Simulation summary

revPBE gives tetragonal cesium superoxide in I4/mmm a calculated bandgap energy of 0.00 eV.